Ca2Cu3AlGe4 (No. 115)
functional: PET-OMat-S (machine-learned potential)
elastic constant C44: 39.15 GPa
Poisson's ratio (Hill average): 0.293
longitudinal speed of sound in a polycrystal: 4.745 km/s
transverse speed of sound in a polycrystal: 2.566 km/s
elastic Debye temperature: 324.9 K

Li5BiO5 (No. 12)
functional: DFT-r2SCAN
mean electron effective mass: 0.58 electron masses

Li2PbSnO4 (P-6m2)
functional: DFT-r2SCAN
density of states within about 0.2 eV of the Fermi level: 0.138 states/eV per atom

Nb2NiPt (No. 10), +1.5% (001) biaxial strain, out-of-plane dimension fixed
functional: SCAN+rVV10
theoretical band gap: 0.0 eV

rutile VO2 (No. 136)
functional: DFT-PBEsol
density of states within about 0.2 eV of the Fermi level: 0.503 states/eV per atom
spin polarisation near the Fermi level: 82.94 %
largest spin moment on one atom: 1.015 μB

Pt7AlGe2 (No. 139)
functional: BEEF-vdW
volume: 17 Å³ per atom

SrCaFeGeO6 (No. 131)
functional: DFT-PBEsol
volume: 11 Å³ per atom

Co5Al4Ge (No. 123)
functional: WC
density of states within about 0.2 eV of the Fermi level: 0.482 states/eV per atom
spin polarisation near the Fermi level: 34.43 %
largest spin moment on one atom: 0.549 μB

CoAgCu2 (No. 25)
functional: DFT-HSE06
density of states within about 0.2 eV of the Fermi level: 0.296 states/eV per atom
spin polarisation near the Fermi level: -28.34 %
largest spin moment on one atom: 2.201 μB

SrPbV2O8 (No. 147)
functional: optB88-vdW
theoretical band gap: 2.3 eV

C7H4NiO2S7 (No. 15), P = 4 GPa
functional: optB88-vdW+U
remark: doubtful: the gap is so narrow that the bands may be inverted
hole mass (harmonic mean over directions): 3.085 m_e

Nb6Co7 μ phase, P = 20 GPa
functional: DFT-PBEsol
density of states within about 0.4 eV of the Fermi level: 1.175 states/eV per atom
largest spin moment on one atom: 0.027 μB
spin polarisation near the Fermi level: -1.96 %